L12 Pt3Fe (Pm-3m) | DFT (PBE) (remark: not the ground state) | density of states within about 0.2 eV of the Fermi energy: 1.076 states/eV per atom | ⟨v_F⟩: 3.220 10⁵ m/s | spin polarization near E_F: -35.08 % | modulus of rigidity (Hill average): 81.45 GPa | VRH Young's modulus: 218.1 GPa | elastic stiffness constant C11: 305.4 GPa
WMoP3Bi (Cm, No. 8) | TPSS | density of states within about 0.2 eV of the Fermi energy: 0.193 states/eV per atom